{"formula": "AgPt3Sn4Sr2", "sg": "#115", "xc": "HISS", "density of states N(E) averaged over approximately EF ± 0.4 eV [states/eV per atom]": 0.350}
{"formula": "AlAs6In5", "sg": "#2", "case": "neutral interstitial Al, 36-atom cell", "xc": "rMS-RPBEl", "density of states N(E) averaged over approximately EF ± 0.4 eV [states/eV per atom]": 0.402}
{"formula": "PoY", "sg": "#225", "case": "Bi-on-Po substitution, 6.25% Bi", "xc": "GGA-PBEsol", "density of states N(E) averaged over approximately EF ± 0.4 eV [states/eV per atom]": 0.654}
{"formula": "Bi5S3SbTe6", "case": "neutral Bi on the S site (site 2 of 3) in a sheet, 30-atom cell", "xc": "r²SCAN", "separation of the outermost nuclei along the surface normal [Å]": 7.899, "average outward relaxation of the first-neighbor shell around the defect [Å]": -0.023, "largest host-atom relaxation distance [Å]": 0.301}